{"formula": "hydroxylated wurtzite ZnO(0001), with 5.6 bridging OH per nm²", "case": "ordered monolayer of the aminosilane C10H17NSi (O-H* + R-SiMe2(NMe2) → O-SiMe2R* + HNMe2, R = phenyl), 2.22 × 10¹⁴ molecules/cm², 2 per cell", "xc": "rev-vdW-DF2", "remark": "not checked against measurements; the polar slab has an unscreened field", "SAM formation energy per molecule vs the unfunctionalized surface and gas-phase precursor (negative if exothermic) [eV]": -1.13, "energy change per unit area on reaction of the gas with the uncoated surface (negative if energy is released) [eV/nm²]": -2.5}
{"formula": "clean β-Mo2N(001) slab", "case": "ordered monolayer of the thiol C12H26S (R-SH → RS* + ½ H2, R = dodecyl), 3.69 × 10¹⁴ molecules/cm², 2 per cell", "xc": "rev-vdW-DF2", "remark": "not checked against measurements; r2SCAN+rVV10's magnetism here may be an artefact; the uncoated surface has a lower, rebuilt form", "SAM formation energy per molecule vs the unfunctionalized surface and gas-phase precursor (negative if exothermic) [eV]": -3.03, "energy change per unit area on reaction of the gas with the uncoated surface (negative if energy is released) [eV/nm²]": -11.2}